Compound	System	Functional	Remark	Result
Zn substituting for one Rh atom 0.7 Å beneath the stepped Rh(211) surface	-	rev-vdW-DF2	this method missed its lab check on pure metals	formation energy of substitutional Zn on the Rh site (referenced to the elemental solids) -1.12 eV; seg. energy (ref. like site at depth 4.5 Å, negative favors this site) -0.82 eV
Cu_Zr substitutional defect in amorphous Cu50Zr50	avg. over sites	PBEsol on r2SCAN geometries	not checked against measurements; a learned potential made the glass; only 1 site gave a value	substitution energy relative to bulk Cu and bulk Zr 0.54 eV
P in place of one Ir atom 0.6 Å below the Si-terminated IrSi(011) surface	axes b < a < c, P relaxes off the site	r2SCAN+rVV10 on rescaled rev-vdW-DF2 geometries	the same calculation in rev-vdW-DF2 missed its lab check on pure metals	E_form(P_Ir) with respect to PH3(g) − 3/2 H2(g) and solid Ir 0.81 eV
substitutional Sb at the Ni site 4.0 Å below the Ni/Si-terminated NiSi(111) surface	lattice constants ordered b < a < c	BEEF-vdW on rescaled rev-vdW-DF2 geometries	the same calculation in rev-vdW-DF2 missed its lab check on pure metals; metastable, as a structure with a displaced host atom lies over 1 eV lower	E_f(Sb_Ni) vs. SbH3(g) − 3/2 H2(g) and FM solid Ni 2.84 eV
single iodine solute atom on a substitutional site 1.9 Å below the (100) surface of palladium	-	BEEF-vdW on rescaled rev-vdW-DF2 geometries	the same calculation in rev-vdW-DF2 missed its lab check on pure metals	I_Pd defect formation energy with chemical potentials fixed by gas-phase HI minus ½ H2 for I and the elemental solid for Pd 0.11 eV; seg. energy (ref. like site at depth 3.9 Å, negative favors this site) -0.09 eV
one oxygen atom incorporated in delta-phase Ni2Si at the silicon lattice site 0.6 Å below the (100) surface terminated by nickel	lattice constants ordered b < a < c	RPBE on rescaled rev-vdW-DF2 geometries	the same calculation in rev-vdW-DF2 missed its lab check on pure metals; the clean slab may be magnetic	O_Si defect formation energy with chemical potentials from gas-phase H2O minus H2 for O and the elemental solid for Si 2.52 eV
N in place of one Mo atom 2.5 Å below the Mo(111) surface	N relaxes off the site	BEEF-vdW on rescaled rev-vdW-DF2 geometries	the same calculation in rev-vdW-DF2 missed its lab check on pure metals; metastable, as a structure with a displaced host atom lies lower	E_form(N_Mo) with respect to NH3(g) − 3/2 H2(g) and solid Mo 2.45 eV; seg. energy (ref. like site at depth 5.2 Å, negative favors this site) -0.26 eV
NiAl(110) slab with one Cu atom substituted at the Ni site 4.2 Å below its Al/Ni-terminated surface	-	rev-vdW-DF2	this method missed its lab check on pure metals	energy to replace one nickel atom with copper, using solid copper and ferromagnetic solid nickel as reservoirs 0.85 eV
Sn_Ta substitutional defect in amorphous TaN	avg. over sites	PBEsol on r2SCAN geometries	not checked against measurements; a learned potential made the glass	substitution energy relative to bulk Sn and bulk Ta 3.53 eV
substitutional Cu at the Si site 2.6 Å below the Si-terminated (011) surface of MnP-type RhSi	lattice constants ordered b < a < c	BEEF-vdW on rescaled rev-vdW-DF2 geometries	the same calculation in rev-vdW-DF2 missed its lab check on pure metals	formation energy of substitutional Cu on the Si site (referenced to the elemental solids) 2.37 eV; seg. energy (ref. like site at depth 4.2 Å, negative favors this site) 0.05 eV
substitutional P at the Zr site 1.1 Å below the Si-terminated ZrSi2(021) surface	axes c < a < b, P relaxes off the site	rev-vdW-DF2	this method missed its lab check on pure metals; a whole plane shifted sideways, so it may depend on the slab's size; metastable, as a structure with a displaced host atom lies lower	E_form(P_Zr) with respect to PH3(g) − 3/2 H2(g) and solid Zr 2.87 eV
N in place of one Si atom in the top plane of the Si-terminated C54-TiSi2(111) surface	axes a < b < c, N relaxes off the site	BEEF-vdW on rescaled rev-vdW-DF2 geometries	the same calculation in rev-vdW-DF2 missed its lab check on pure metals; the clean surface is partly reconstructed	E_form(N_Si) with respect to NH3(g) − 3/2 H2(g) and solid Si 0.54 eV
substitutional Ta at the Co site 0.7 Å below the Si-terminated CoSi2(111) surface	-	RPBE on rescaled rev-vdW-DF2 geometries	the same calculation in rev-vdW-DF2 missed its lab check on pure metals; the thin clean slab is slightly more stable with its upper planes slid	energy to replace one cobalt atom with tantalum, using solid tantalum and ferromagnetic solid cobalt as reservoirs 1.50 eV; seg. energy (ref. like site at depth 3.8 Å, negative favors this site) -0.66 eV
single magnesium solute atom on a substitutional site 2.2 Å below the (111) surface of iridium	-	rev-vdW-DF2	this method missed its lab check on pure metals	formation energy of substitutional Mg on the Ir site (referenced to the elemental solids) -1.01 eV; seg. energy (ref. like site at depth 4.4 Å, negative favors this site) -0.52 eV
P_W defect 1.2 Å beneath the Si-terminated surface of tetragonal WSi2(112)	P displaced from the lattice site after relaxation	r2SCAN+rVV10 on rescaled rev-vdW-DF2 geometries	the same calculation in rev-vdW-DF2 missed its lab check on pure metals	E_form(P_W) with respect to PH3(g) − 3/2 H2(g) and solid W 1.81 eV; seg. energy (ref. like site at depth 5.1 Å, negative favors this site) -2.60 eV
Ag in place of one Ru atom 2.1 Å below the Ru(0001) surface	-	RPBE on rescaled rev-vdW-DF2 geometries	the same calculation in rev-vdW-DF2 missed its lab check on pure metals	formation energy of substitutional Ag on the Ru site (referenced to the elemental solids) 2.02 eV; seg. energy (ref. like site at depth 4.2 Å, negative favors this site) 0.28 eV
H_Si in NiSi2(111) (Si termination, depth 4.6 Å)	H sits at the side of the vacancy, whose formation is included	rev-vdW-DF2	this method missed its lab check on pure metals	substitution energy (H taken from gaseous ½ H2, Si returned to solid Si) 1.05 eV
Ru in place of one Si atom 2.1 Å below the Ru/Si-terminated CsCl-type RuSi(110) surface	-	rev-vdW-DF2	this method missed its lab check on pure metals	formation energy of substitutional Ru on the Si site (referenced to the elemental solids) 2.57 eV; seg. energy (ref. like site at depth 4.2 Å, negative favors this site) -0.33 eV
In in place of one Cu atom 1.0 Å below the Al-terminated θ-CuAl2(001) surface	In relaxes off the site	BEEF-vdW on rescaled rev-vdW-DF2 geometries	the same calculation in rev-vdW-DF2 missed its lab check on pure metals	E_form(In_Cu) with respect to InH3(g) − 3/2 H2(g) and solid Cu -1.25 eV; seg. energy (ref. like site at depth 3.5 Å, negative favors this site) -1.25 eV
substitutional B at the Ta site 4.2 Å below the Si-terminated TaSi2(10-12) surface	B displaced from the lattice site after relaxation	BEEF-vdW on rescaled rev-vdW-DF2 geometries	the same calculation in rev-vdW-DF2 missed its lab check on pure metals; metastable, as the impurity lies lower away from the site	E_form(B_Ta) with respect to BH3(g) − 3/2 H2(g) and solid Ta 3.94 eV
single Zn-for-Al substitution in the surface plane of CoAl(110) with mixed Al/Co termination	-	RPBE on rescaled rev-vdW-DF2 geometries	the same calculation in rev-vdW-DF2 missed its lab check on pure metals	formation energy of substitutional Zn on the Al site (referenced to the elemental solids) 0.90 eV; seg. energy (ref. like site at depth 4.1 Å, negative favors this site) -0.31 eV
single bromine solute atom on a substitutional site 2.2 Å below the (110) surface of tantalum	-	rev-vdW-DF2	this method missed its lab check on pure metals	Br_Ta defect formation energy with chemical potentials fixed by gas-phase HBr minus ½ H2 for Br and the elemental solid for Ta 2.58 eV; seg. energy (ref. like site at depth 4.6 Å, negative favors this site) 0.46 eV
P in place of one W atom 1.5 Å below the W(100) surface	-	r2SCAN+rVV10 on rescaled rev-vdW-DF2 geometries	the same calculation in rev-vdW-DF2 missed its lab check on pure metals	E_form(P_W) with respect to PH3(g) − 3/2 H2(g) and solid W 0.43 eV; seg. energy (ref. like site at depth 4.6 Å, negative favors this site) -1.38 eV
substitutional Ag at the Mo site 0.6 Å below the Si-terminated Mo3Si(110) surface	-	r2SCAN+rVV10 on rescaled rev-vdW-DF2 geometries	the same calculation in rev-vdW-DF2 missed its lab check on pure metals	formation energy of substitutional Ag on the Mo site (referenced to the elemental solids) 0.96 eV; seg. energy (ref. like site at depth 4.1 Å, negative favors this site) -2.01 eV